optB86b-vdW on r²SCAN geometries run on RhAl (rhodium aluminide) (space group Pm-3m), tantalum substitutional on rhodium (Ta(Rh)) finished: Ta site moment, m(Ta) = 0 μ_B